Computed values

crystal	space group	functional	remark	top zone-centre optical mode [1/cm]
Sc4BiSe3	I4/mmm, no. 139	PBEsol	without LO-TO splitting	284